LaPdAsO [P4/nmm] by r²SCAN => unscreened plasma energy of free electrons 3.92 eV, least unscreened plasma energy over polarisations 0.42 eV, lowest plasmon 1.68 eV, width of clear window above plasmon 0.35 eV, sunlight absorbed by an opaque piece 57 %, daylight through a 10 nm film 56 %